First-principles data

Zr₂ScPt₃Pd₃In₃ (Imm2, #44)
functional: PBEsol
heat of formation: -0.8 eV/atom

LaIn₂BiTe₂S₂ (P2/m, #10)
functional: r2SCAN+SOC
heat of formation: -0.8 eV/atom

Ba2GeSiN4 (I-4)
functional: PBEsol
heat of formation: -0.9 eV/atom

AgHgPTe₄ (Pc, #7)
functional: PBEsol
heat of formation: 0.0 eV/atom

Ti₄AlO₂S (P6̄m2, #187)
functional: rSCAN
heat of formation: -1.8 eV/atom

TiNbGe₄ (F222, #22)
functional: HSE06
heat of formation: -0.4 eV/atom

Y₂TeH₄ (R3̄m, #166)
functional: MACE-MPA-0 (machine-learned potential)
heat of formation: -0.9 eV/atom

Pb3Zn2S2Te3 (Cm)
functional: PBEsol
heat of formation: -0.3 eV/atom

Pd₂InHf (P4/mmm, #123)
functional: r2SCAN
heat of formation: -0.7 eV/atom

Ba₄MgSn (P4/mmm, #123)
functional: HSE06
heat of formation: -0.3 eV/atom

Zn₄AuCu (P4/mmm, #123)
functional: HSE06
remark: doubtful: it includes the strain energy of another functional's geometry
heat of formation: -0.1 eV/atom

ZrNiAl (P6₃/mmc, #194)
functional: HSE06
remark: doubtful: it includes the strain energy of another functional's geometry
heat of formation: -0.6 eV/atom